B2GP-PLYP-D3(BJ)//ωB97X-D3(BJ) gives dissociative ionization of gas-phase BF2Br by electron impact to give BFBr⁺ + F + 2e⁻ (remark: not checked against measurements) a thermochemical threshold E_th(0 K) of 14.78 eV. HSE06 gives vanadium (V, which isn't a vacancy) on Si's site in 3C-SiC [F-43m] a nearest-neighbor V-C distance (charge state 0) of 1.96 Å, a vanadium displacement from the lattice site in the 0 charge state of 0.00 Å, a nearest-neighbor V-C distance (charge state -1) of 2.02 Å and a vanadium displacement from the lattice site in the -1 charge state of 0.00 Å. transition-state theory on RPBE with r2SCAN+rVV10's prefactor predicts that a single adsorbed W atom on W(110) surface-alloyed with Ta to 25% of the top layer (remark: not checked against measurements; the added element's arrangement is assumed) has a site-to-site jump frequency per path along the easiest direction at 25 °C of 2.7e-14 s⁻¹, a site-to-site jump frequency per path along the easiest direction at 100 °C of 4.3e-09 s⁻¹, a site-to-site jump frequency per path along the easiest direction at 250 °C of 0.0037 s⁻¹ and a site-to-site jump frequency per path along the easiest direction at 400 °C of 7.2 s⁻¹. transition-state theory on rev-vdW-DF2//r2SCAN+rVV10 gives the etch step *Hf + *OH + HF(g) → *Hf-F + H2O(g) (HF turning OH into H2O) on amorphous HfO2 with 6.7 OH per nm² (1.19 nm² cell) (remark: not checked against measurements; one patch of a glass that a learned potential made; other bonds change too; the products lie above the transition state) a log10 k (k in s⁻¹) at 25 °C, starting from an intermediate of 9.2, a log10 k (k in s⁻¹) at 250 °C, starting from an intermediate of 10.9 and a log10 k (k in s⁻¹) at 600 °C, starting from an intermediate of 11.8.